Crystal; Symmetry; System; Theory; Remark; Result
reaction Ir(CH2CHCHCH2)(Cp)* + O* → Ir(cyclo[CCHCHCHCH])(CH2CHCHCH2)* + OH* on Ir(100); -; -; optB88-vdW//rev-vdW-DF2; the same calculation in rev-vdW-DF2 missed its lab check; ΔE‡ from the separately adsorbed reactants 0.17 eV
niobium mononitride; Fm-3m; compressive loading in the [111] direction, uniaxial stress state; r²SCAN; in r2SCAN the structure is unstable, or nearly so, even before it's strained; transverse strain ε_[1-10] under an applied compressive strain of 20% 9.5 %
W substituting for Si at the Σ9 (221)[1-10] symmetric tilt grain boundary in fluorite CoSi2; -; 1.27 nm² per solute atom; r²SCAN; "not checked against measurements; the solute relaxes over 1 Å off that site"; segregation energy at the most stable site, relative to a substitutional site in bulk CoSi2 (negative = favorable segregation) -0.86 eV
antiferrodistortive STO; -; substitutional Mo on the Ti site (Mo_Ti), charge -1, spin 3/2, about C4h symmetry, nucleus: Mo with 6 O at 2.02 Å, part of the defect and with the most spin; r2SCAN on HSE06 geometries; "not checked against measurements; some of the distortion may be the host's own"; quadrupole coupling constant e²qQ/h of ⁹⁵Mo -0.06 MHz
Ba-doped polar orthorhombic Hf0.5Zr0.5O2 (Pca2₁) with Ba on 3.12% of cation sites and charge-compensating vacancies on 1.56% of O sites; -; (001) film with ε_xx = ε_yy = 0% in the film plane, one Zr16Hf15BaO63 SQS supercell, homogeneous reversal, former spacer layers carrying the polarization afterwards and former polar layers acting as spacers; r2SCAN+rVV10; -; "transition-state cell volume normalized per cation site 33.99 Å³; calculated band gap (at the transition state) 4.30 eV"
α-Al2O3; R-3c; C on Al's site next to La on Al's site, charge 0, C1 symmetry, local vibrational mode: the highest of 3; HSE06 at r2SCAN's lattice; its lab check passed, but had no case like this; harmonic frequency ω 1345 cm^-1
amorphous indium gallium zinc oxide with an atomic ratio of In:Ga:Zn = 1:3:2; -; "H atom (neighbours Ga at 1.55 Å (which has 3 O); nearest O at 2.32 and 2.51 Å) at interstitial H (charge -1; as H on metal; nearest metals Ga at 1.6 Å, Zn at 2.3 Å, Zn at 2.4 Å, Ga at 2.7 Å and Zn at 3.1 Å)"; LAK on r2SCAN geometries; "such values missed their lab check, which had only other elements; a learned potential made the glass; usually not the lowest form at this charge"; "NQCC C_Q for ²H 0.080 MHz; asymmetry parameter η of the electric field gradient tensor 0.04"
amorphous indium gallium zinc oxide with an atomic ratio of In:Ga:Zn = 2:3:1; -; "Ga atom (bonded to 4 O; 2.58 Å from the defect) at an O vacancy (charge +2; the missing O was bonded to 1 In and 2 Ga; nearest metals In at 1.9 Å, Ga at 2.5 Å, Ga at 2.6 Å, Ga at 3.0 Å and Ga at 3.3 Å)"; r²SCAN; "not checked against measurements; a learned potential made the glass; without the cell's charged background, about 0.2 eV higher per unit of positive charge; with the core hole its sign may differ"; "Ga 1s binding energy shift without final-state effects, relative to the Ga average in the defect-free film -0.07 eV; initial-state gallium 1s core-electron binding energy minus that of the same atom without the defect 0.03 eV"
CH3CH2OH(ads) on C6H6-precovered Mo(110) with a C6H6 areal density of 1.7 × 10^14 cm⁻²; -; cell cross-section 1.75 nm^2; rev-vdW-DF2; -; "q_ads (Bader) -0.10 e; adsorption-induced work function change -0.32 eV; ω_max of the adsorbate (harmonic) 3185 cm^-1"
amorphous ternary oxide containing indium and gallium in a mole ratio of 3 to 1; -; "In atom (bonded to 6 O; 2.77 Å from the defect) at interstitial H (charge +1; as a hydroxyl; nearest metals In at 2.6 Å, In at 2.6 Å, In at 2.6 Å, In at 2.8 Å and In at 3.2 Å)"; LAK on r2SCAN geometries; "such values missed their lab check, which had only other elements; a learned potential made the glass; includes a lasting rearrangement of the glass; the sign means little, as η is near 1"; ¹¹⁵In nuclear quadrupole coupling constant (C_Q) -118 MHz
pristine (010) facet of Pnma NiSi (smallest lattice constant b); -; "surface Ni atom (bonded to 4 Si, and to Zr of the adsorbate; level with the adsorbate-free surface's top heavy atom) beside intact adsorbed ZrCp(NMe2)3, adsorbed at a surface density of 0.44 × 10¹⁴ per cm²"; r2SCAN+rVV10; "the thin slab distorts; the surface is metastable, as it has a lower form; partly dissociated, with a bond stretched by over 18%"; "shortest Ni-Si bond distance 2.22 Å; maximum bond distance r_max(Ni–Si) 2.36 Å; Ni–Zr(ads) bond length 3.22 Å"
two-dimensional GeSe monolayer with the SnS-type lattice; -; at -2% strain along the armchair axis with the other axis held, in a form that is relaxed from a start with the two planes slid opposite ways, and the metals close together between the chalcogens, on the polar form's lattice; GGA-PBEsol; "not checked against measurements; the gap closes, so it's sensitive to the k-mesh"; energy measured from that of the polar phase 153.32 meV per 4-atom cell
γ-InSe (R3m) with Si on 2% of the In sites (3.4×10²⁰ cm⁻³); -; bulk layered crystal, periodic array of neutral dopants, site beside 3 Se and 1 In (in its layer's lower half, along z), at the undoped r2SCAN+rVV10 lattice, site symmetry 3m, no spin-orbit coupling; TASK on r2SCAN+rVV10 geometries; "the same calculation in HSE06 missed its lab check; another form is close in energy, and other methods may prefer it"; calculated change in E_g with doping (host-like valence edge to host-like conduction edge) -0.029 eV
normal Si–N bond at the polar-face nitrided SiO2/4H-SiC interfaces; -; 0.3 Å into the amorphous SiO2 from interface 1, the Si face, (0001), of 4H-SiC against nitrided SiO2, total charge 0, reaction: Si-N + NH3 → Si-NH2 + H-N; HSE; "one path at one site in one model; not checked against measurements"; ΔE = E_final − E_initial 2.27 eV
amorphous indium gallium zinc oxide with an atomic ratio of In:Ga:Zn = 1:4:1; -; "O atom (neighbours Ga at 1.90 Å (which has 4 O), Zn at 1.99 Å (3 O), Zn at 2.12 Å (4 O), Ga at 2.34 Å (4 O); 2.42 Å from the defect) at an O vacancy (charge +1; the missing O was bonded to 2 Ga and 1 Zn; nearest metals Ga at 1.7 Å, Zn at 1.7 Å, Ga at 2.9 Å, Ga at 3.1 Å and Ga at 3.3 Å)"; LAK on r2SCAN geometries; "not checked against measurements; a learned potential made the glass; this form is never the stable one in HSE06"; "Fermi contact coupling A_iso of ¹⁷O -156 MHz; ¹⁷O hyperfine tensor eigenvalue closest to zero -134 MHz; ¹⁷O hyperfine principal value (intermediate in magnitude) -135 MHz; largest-magnitude principal component of the oxygen-17 hyperfine interaction -199 MHz"
surface reaction cyclo[C(CH2)CHCHCHCH](ads) → cyclo[C(CH)CHCHCHCH](ads) + H(ads) on Rh(100); -; -; harmonic transition-state theory on optB88-vdW//rev-vdW-DF2; the same calculation in rev-vdW-DF2 missed its lab check on barriers; "decadic logarithm of the forward rate coefficient in s⁻¹ at 200 °C 4.4; decadic logarithm of the forward rate coefficient in s⁻¹ at 300 °C 5.9; decadic logarithm of the forward rate coefficient in s⁻¹ at 400 °C 7.0; log10 of the backward rate constant in site⁻¹ s⁻¹ at 300 °C and unit coverages 7.9; log10 of the reactive sticking coefficient at 300 °C 0.0"
α-cristobalite SiO2(101) surface with 4.9 single silanols/nm²; -; etch step (*NH)SiF(CH3)2 + HCl(g) → *NH2 + SiClF(CH3)2(g) (HCl breaking the last Si-N back bond), supercell cross-section 1.63 nm²; HSE06-D3(BJ)//r2SCAN+rVV10 with a ωB97M-V cluster correction; "r2SCAN+rVV10 missed its lab check on barriers; a higher saddle may lie on the way; the saddle covers only a later part of the step"; "activation barrier relative to the adsorbed reactants 0.72 eV; saddle-point energy relative to the separated-reactant asymptote 0.18 eV"
an O vacancy near the interface of orthorhombic HfO2(100) on amorphous SiO2; -; 2.1 Å into the amorphous SiO2 from interface 2, at a site bonded to 2 Si, Fermi level at the VBM of orthorhombic HfO2, against O2 molecules; r²SCAN; "one site in one model; not converged with the cell's size; not checked against measurements"; formation energy (q = +2) 3.86 eV
beta-gallium(III) oxide; C2/m; Li–Ti complex (Li_Ga–Ti_Ga), net charge -1, at the Ga lattice position having 6 O atoms 1.94 to 2.07 Å away; r²SCAN; such values missed their lab check, which had only other elements; "initial-state ΔBE(Ga 2p) vs. defect-free crystal (single atom at r = 2.7 Å from defect center) -0.44 eV; initial-state ΔBE(Ga 2p) vs. defect-free crystal (single atom at r = 4.0 Å from defect center) -0.58 eV; initial-state ΔBE(Ga 2p) vs. defect-free crystal (single atom at r = 4.1 Å from defect center) -0.58 eV; initial-state ΔBE(Ga 2p) vs. defect-free crystal (single atom at r = 4.4 Å from defect center) -0.70 eV; initial-state ΔBE(Ga 2p) vs. defect-free crystal (single atom at r = 4.7 Å from defect center) -0.17 eV"
(111) face of bare aluminum; -; ordered monolayer of the amine C12H27N (R-NH2 → RNH2*, R = dodecyl), Γ = 3.63 molecules nm⁻², 1/cell; rev-vdW-DF2; "not checked against measurements; a thicker slab binds a little more weakly"; "per-molecule reaction energy ΔE_r (from the uncoated surface and gaseous reactant, ΔE_r < 0 favorable) -1.68 eV; monolayer formation energy per unit area from the uncoated surface and the gas (negative if favourable) -6.1 eV/nm²"
(0001) face of beta-Si3N4 bearing 6.0 NH2 and 6.0 NH species per square nanometre; -; "C atom (in a molecule with no bond to the surface; bonded to 3 H and C; one of 2 alike) of intact adsorbed Ru(EtCp)2, adsorbed at a surface density of 0.67 × 10¹⁴ per cm²"; r2SCAN on r2SCAN+rVV10 geometries; -; "Bader charge on C in the ground state 0.01 e; Bader charge on core-ionised C, counting the hole's positive charge -1.07 e; core-hole-induced increase in the adsorbate's Bader electron count (overestimates CT) 0.05; initial-state C 1s CLS range over like atoms (max − min) 0.25 eV"
wurtzite ZnO; P63mc; Ag on Zn's site next to N on O's site, charge -1, spin 1/2, about C3v symmetry, nucleus: Zn with 1 N at 1.92 Å and 3 O at 1.99 to 2.02 Å, 1.92 Å from the atom with the most spin, mean of 3 alike; HSE; -; "eQV_zz/h (⁶⁷Zn) -19.6 MHz; η_Q 0.56; ∫(ρ↑ − ρ↓) dV over the atom's Voronoi cell 0.011 electrons; s contribution to the site's PAW-sphere spin magnetisation -0.005 electrons; p-orbital spin population in the atom's PAW sphere -0.002 electrons; d-projected spin magnetization within the atom's PAW sphere 0.015 electrons"
the gas-phase ligand exchange TaH3I2 + BH3 → TaH4I + BH2I; -; -; PBE0-D3(BJ)//ωB97X-D3(BJ); not checked against measurements; enthalpy of reaction at 298 K 116.7 kJ/mol
zero-bias MIM junction of FE Hf0.5Zr0.5O2(001) (Pca2_1) with Cu(111) on both sides; -; 8 cation layers, ordered cation arrangement, fcc copper pseudomorphic to the film, single ferroelectric domain, abrupt junctions, P relative to centrosymmetric cubic fluorite; PBEsol on r2SCAN+rVV10 geometries; "the same calculation in r2SCAN+rVV10 missed its lab check; includes any change in the interface's bonding"; electron barrier change ΔΦ_n upon polarization switching (away from the electrode minus toward it) -0.81 eV
amorphous In2O3; -; "In atom (bonded to 6 O; 2.61 Å from the defect) at interstitial H (charge +1; as a hydroxyl; nearest metals In at 2.6 Å, In at 2.6 Å, In at 2.6 Å, In at 2.7 Å and In at 2.8 Å)"; r²SCAN; "such values missed their lab check, which had only other elements; a learned potential made the glass"; "¹¹⁵In nuclear quadrupole coupling constant (C_Q) 157 MHz; asymmetry parameter η of the electric field gradient tensor 0.38"
In substituting for Si near the a-SiO2/a-InGaZnO4 interface; -; 2.1 Å into the amorphous SiO2 from interface 1, at a site bonded to 4 O, Fermi level at the VBM of amorphous InGaZnO4, against tetragonal In and Si; HSE; "one site in one model; includes a wider rearrangement of the stack; not converged with the cell's size; its depth differs with its charge; a hybrid's energy for a metal is a doubtful reference; not checked against measurements"; formation energy (q = +1) 6.03 eV
hexagonal gallium(III) nitride; -; Li–vacancy complex (Li_Ga–Vac_N), charge -1, atom: Ga with 3 N at 1.96 to 1.97 Å, 1.9 Å from the defect; PBEsol ΔSCF on r2SCAN geometries; such values missed their lab check, which had only other elements; Ga 2p binding energy shift with respect to the pristine bulk -0.16 eV
amorphous In-Ga-Zn oxide (In:Ga:Zn = 1:2:1); -; O atom (bonded to 2 In, 1 Ga and 1 Zn at 2.07 to 2.20 Å), defect-free, quenched sample 8; r²SCAN; "such values missed their lab check; a learned potential made the glass"; "C_Q (e²qQ/h) of ¹⁷O 2.28 MHz; asymmetry parameter η of the electric field gradient tensor 0.49"
the aqueous cleavage of the Si-Si bond of SiH2(SiH3)-SiH3 (a cluster model of silicon) by OH⁻; -; 1 further explicit water, etchant at 1 mol/L, associative path; ωB97M-V/C-PCM//B3LYP-D4; "this method missed its lab check; the vibrations don't confirm a saddle; with so few waters the barrier may be far off"; "effective activation Gibbs energy at 25 °C (maximum rise above the lowest preceding minimum, reactants included) 31.0 kJ/mol; lg(k/s⁻¹) per bond from Eyring theory at 25 °C and c(etchant) = 1 mol/L 7.4"
amorphous In-Ga-Zn oxide (In:Ga:Zn = 1:3:6); -; "O atom (neighbours Zn at 1.91 Å (which has 4 O), In at 2.09 Å (5 O), In at 2.10 Å (5 O); 1.72 Å from the defect) at an O vacancy (charge +2; the missing O was bonded to 3 In and 1 Zn; nearest metals Zn at 2.4 Å, In at 2.4 Å, In at 2.5 Å, In at 2.7 Å and In at 2.9 Å)"; r2SCAN ΔSCF; "not checked against measurements; a learned potential made the glass; includes a lasting rearrangement of the glass; without the cell's charged background, about 0.2 eV higher per unit of positive charge"; O 1s core-level binding energy shift relative to the O average in the defect-free film -0.48 eV
rhodium aluminide; Pm-3m; Ar at a vacancy trap on the Al sublattice, Ar adjacent to 8 Rh and 6 Al; r2SCAN+rVV10 on rescaled r2SCAN geometries; "not checked against measurements; the small cell strains the interstitial, raising its energy"; "interstitial Ar–vacancy binding energy without zero-point correction (positive = attractive) 7.21 eV; energy released when the vacancy captures an interstitial Ar atom (positive if exothermic, with r²SCAN zero-point correction) 7.22 eV"
unsupported (100) nanosheet comprising 6 cationic layers of orthorhombic Pca21-HfO2; -; polar axis [001], H2O-covered surfaces (4 H2O/25 Å² each); LDA on r2SCAN+rVV10 geometries; "the same calculation in r2SCAN+rVV10 missed its lab check; the bare film is only metastable"; total-energy change on adsorption per H2O added to the pristine slab (negative if stabilizing) -1.465 eV